[DFT (r2SCAN)] polar orthorhombic HfO2 (space group 29) with cation-site Gd at 6.25% and compensating O vacancies on 1.56% of the O sublattice, (001) film at -2% biaxial strain, one quasi-random Hf30Gd2O63 cell (remark: not checked against measurements): ε_r^S (static, mean) = 20.4, out-of-plane static dielectric constant at fixed strain = 22.2, average ion-clamped dielectric constant ε_∞ = 4.68, ε_11^S (static, a = long axis) = 18.0, ε_b at fixed strain (static) = 21.1, static dielectric constant along the polar c axis at fixed strain = 22.2
[DFT (PBEsol)] Gd-doped anatase TiO2 with 2 Gd substituting for Ti and 1 oxygen vacancy per 12 formula units, lowest arrangement found, stress-free, space group P1, the ideal anatase cell's axes a ≤ b, single domain at 0 K and fixed strain (remark: the same calculation in r2SCAN+rVV10 missed its lab check; the anatase cell is partly reconstructed; the cell is polar, so this may be a frozen ferroelectric's response): average static dielectric constant = 30.4, static relative permittivity along the a axis = 26.5, ε_b(0) = 33.9, static dielectric constant along c = 30.9
[r²SCAN+rVV10] polar orthorhombic Hf0.5Zr0.5O2 (space group 29) with cation-site Ba at 3.12% and compensating O vacancies on 1.56% of the O sublattice, (111) film at -2% biaxial strain, one quasi-random Zr16Hf15BaO63 cell (remark: not checked against measurements): ε_r^S (static, mean) = 22.3, out-of-plane static dielectric constant at fixed strain = 23.6, average ion-clamped dielectric constant ε_∞ = 4.89, ε_11^S (static, a = long axis) = 19.5, ε_b at fixed strain (static) = 22.6, static dielectric constant along the polar c axis at fixed strain = 24.7
[r²SCAN+rVV10] tetragonal (P42/nmc) HfO2 with Ca on 3.12% of the cation sites and compensating vacancies on 1.56% of the O sites, clamped to the polar phase's (111) plane at -2% biaxial strain, in its own lowest orientation, one quasi-random Hf31CaO63 cell (remark: this method missed its lab check; the tetragonal cell is distorted, and is tetragonal only on average; functionals disagree widely): ε_r^S (static, mean) = 32.2, static ε^S_33 in the film frame, fourfold axis at ~55° to the film normal = 36.2, lowest principal clamped static permittivity ε^S = 16.5, middle principal static relative permittivity at fixed strain = 33.0, largest eigenvalue of the static dielectric tensor at fixed strain = 47.2
[DFT-LDA] perovskite SrTiO3, (110) film at -3% biaxial strain, space group Imma, pseudocubic axes a ≤ b, single domain at 0 K and fixed strain (remark: the same calculation in r2SCAN+rVV10 missed its lab check; functionals disagree on whether it's polar; omits the quantum motion that keeps real SrTiO3 non-polar): average static dielectric constant = 365, static out-of-plane permittivity = 580, static relative permittivity along the a axis = 510, ε_b(0) = 520, static dielectric constant along c = 69.5
[DFT-LDA] Hf0.5Zr0.5O2 in the tetragonal P42/nmc structure with Fe replacing 6.25% of the cations, charge-balanced by vacancies on 1.56% of the O sites, stress-free, one quasi-random Hf15Zr15Fe2O63 cell (remark: the same calculation in r2SCAN+rVV10 missed its lab check; the cell is held, and may deform if free; linear only in small fields; functionals disagree widely): ε_r^S (static, mean) = 48.8, lowest principal clamped static permittivity ε^S = 21.3, middle principal static relative permittivity at fixed strain = 58.8, largest eigenvalue of the static dielectric tensor at fixed strain = 66.2
[DFT (r2SCAN)] P21/c Hf0.5Zr0.5O2 with 6.25% of the cations replaced by Si, clamped to the polar phase's (001) plane at -2% biaxial strain, in its own lowest orientation, one quasi-random Hf15Zr15Si2O64 cell (remark: not checked against measurements; the monoclinic phase is strongly distorted): ε_r^S (static, mean) = 19.3, static relative permittivity perpendicular to the film plane, strain held fixed, long axis along the normal and twofold axis lying in the plane = 17.4, average ion-clamped dielectric constant ε_∞ = 4.61, lowest principal clamped static permittivity ε^S = 16.3, middle principal static relative permittivity at fixed strain = 18.3, largest eigenvalue of the static dielectric tensor at fixed strain = 23.2
[DFT-LDA] polar orthorhombic Hf0.5Zr0.5O2 (space group 29) with cation-site Yb at 12.5% and compensating O vacancies on 3.12% of the O sublattice, stress-free, one quasi-random Hf14Zr14Yb4O62 cell: ε_r^S (static, mean) = 25.0, ε_11^S (static, a = long axis) = 20.7, ε_b at fixed strain (static) = 24.8, static dielectric constant along the polar c axis at fixed strain = 29.3
[r²SCAN+rVV10] polar o-ZrO2 with 6.25% of the cations replaced by Si, (111) film at 0% biaxial strain, one quasi-random Zr30Si2O64 cell (remark: not checked against measurements): ε_r^S (static, mean) = 26.6, out-of-plane static dielectric constant at fixed strain = 27.0, average ion-clamped dielectric constant ε_∞ = 4.92, ε_11^S (static, a = long axis) = 19.6, ε_b at fixed strain (static) = 28.9, static dielectric constant along the polar c axis at fixed strain = 31.3
[DFT (r2SCAN)] polar orthorhombic ZrO2 (space group 29) with cation-site Mg at 3.12% and compensating O vacancies on 1.56% of the O sublattice, (111) film at +3% biaxial strain, one quasi-random Zr31MgO63 cell (remark: not checked against measurements; the polar phase is strongly distorted): ε_r^S (static, mean) = 33.1, out-of-plane static dielectric constant at fixed strain = 33.0, average ion-clamped dielectric constant ε_∞ = 4.92, ε_11^S (static, a = long axis) = 22.1, ε_b at fixed strain (static) = 36.2, static dielectric constant along the polar c axis at fixed strain = 41.0
[hybrid DFT (HSE06)] tetragonal (P42/nmc) ZrO2 with Ce on 6.25% of the cation sites, the dopants occupying adjacent cation planes in turn, normal to the b axis of the polar phase, stress-free, Zr30Ce2O64 cell (remark: the same calculation in r2SCAN+rVV10 missed its lab check): ε_r^S (static, mean) = 52.4, lowest principal clamped static permittivity ε^S = 19.4, middle principal static relative permittivity at fixed strain = 68.2, largest eigenvalue of the static dielectric tensor at fixed strain = 69.5
[DFT (PBEsol)] monoclinic (P21/c) HfO2 with Ce on 12.5% of the cation sites, clamped to the polar phase's (111) plane at 0% biaxial strain, in its own lowest orientation, one quasi-random Hf28Ce4O64 cell (remark: not checked against measurements; the monoclinic phase is strongly distorted): ε_r^S (static, mean) = 36.4, low-frequency clamped dielectric constant normal to the film, long axis at about 55° and twofold axis at about 55° to the normal, normal within its acute angle = 28.5, average ion-clamped dielectric constant ε_∞ = 5.30, lowest principal clamped static permittivity ε^S = 19.2, middle principal static relative permittivity at fixed strain = 26.4, largest eigenvalue of the static dielectric tensor at fixed strain = 63.5